Calculated properties

| crystal | symmetry | system | method | result | experiment |
|---|---|---|---|---|---|
| triclinic Al4Zn4Cd3Se12 | P1, #1 | - | r2SCAN | clamped-ion permittivity ε_∞ computed with the r2SCAN functional 6.07 | - |
| monoclinic Sn2Co12K3As34 | C2/m, #12 | - | r2SCAN | heat of formation -0.29 eV per atom | - |
| MnV2F12 | P21 | - | r2SCAN+U+rVV10 | mass per unit volume 3.46 g/cm3; energy relative to competing phases -1 meV atom⁻¹ | - |
| Zr3In | Pm-3m | (100) surface | r2SCAN | E_surf 1.71 J m-2 | - |
| CaSe | R-3m | - | HSE06 | computed direct gap E_g^dir 3.70 eV; computed band gap including spin-orbit coupling 2.97 eV | CaSe (NaCl structure, Fm-3m): smallest direct gap 4.9 eV (2 K, at X), band gap 3.85 eV (2 K, indirect, X-Gamma) |
| monoclinic LiCa3ZnP3O12 | Cc, #9 | - | r2SCAN | computed bandgap energy 5.24 eV | - |
| rhombohedral VTiB2C | R3m, #160 | - | r2SCAN | average volume per atom 8.7 Å³/atom | - |
| hexagonal Nb12KC8Se8 | P6_3/mmc, #194 | - | r2SCAN | bulk modulus B_0 61 GPa | - |